Computed values

C on Si's site with added H near the interface of nitrided SiO2 on the polar faces of 4H-SiC, 5.8 Å into the 4H-SiC from interface 1, the Si face, (0001), of 4H-SiC against nitrided SiO2 by r2SCAN (remark: one site in one model; the same calculation in HSE06 missed its lab check) -> (+1/0) charge transition level above the VBM of 4H-SiC 1.08 eV, (0/-1) charge transition level above the VBM of 4H-SiC 2.33 eV